First-principles data

Zn at the Σ9 (221)[1-10] symmetric tilt grain boundary in fcc Rh (most stable site, one solute atom per 0.87 nm²) was studied in r2SCAN meta-GGA, where its distance from the Zn solute to the nearest Rh atom equals 2.64 Å, its q_Bader of the Zn solute equals 0.48 e and its Zn solute Voronoi volume equals 14.7 Å3.